Computed values

otherwise clean Si0.5Ge0.5(001)-(2×1) coherently strained to Si (−2.0% strain), reaction SiHCl* → SiCl* + H* (decomposition of an adsorbed fragment; the group's H moves to a surface Ge atom that is bonded to its site) bridging neighbouring atoms of two dimers in one row (Si and Si), surface cell area 2.36 nm² by r2SCAN+rVV10 (remark: one random arrangement of the alloy; the reference surface relaxed to a lower form) => H-Ge distance at the transition state (a bond that the reaction forms) 1.71 Å, Si-H distance at the transition state (a bond that the reaction breaks) 1.99 Å, lower bound on the transition state's imaginary frequency 539 cm-1